Compound	Case	Theory	Remark	Core-level C 1s binding-energy shift (relative to C bonded to 3 H and Al in gaseous AlMe2(OiPr)) [eV]	Initial-state part of the C 1s shift (relative to C bonded to 3 H and Al in gaseous AlMe2(OiPr)) [eV]	Final-state (screening) part of the C 1s shift (relative to C bonded to 3 H and Al in gaseous AlMe2(OiPr)) [eV]
amorphous SiO$_2$ surface at a coverage of 4.1 Si-CH$_3$ groups per nm²	C atom (bonded to 3 H and Al; one of 2 alike) of intact adsorbed AlMe2(OiPr), adsorbed at an areal density of 0.69/nm²	r2SCAN ΔSCF on r2SCAN+rVV10 geometries	not checked against measurements; one small patch, and a learned potential made the glass	-1.52	-0.51	-1.01